Calculated properties

We ran HSE06 hybrid DFT on the barium gallium oxide Ba2Ga6O11 (Pnnm, #58) and found that its net magnetic moment μ is 0.00 μB/atom.
We ran r²SCAN0 on Mg31CrO32 (P4/mmm) (remark: the magnetic order is undecided) and found that its net magnetic moment μ is 0.06 μB/atom.
When scandium digermanate (P21/c, #14) is calculated with r2SCAN meta-GGA, the net magnetic moment μ is 0.00 μB/atom.
We ran HSE06 hybrid DFT on Ca8Mn8AlSi7O32 (P1, #1) (remark: the magnetic order is undecided) and found that its net magnetic moment μ is 0.16 μB/atom.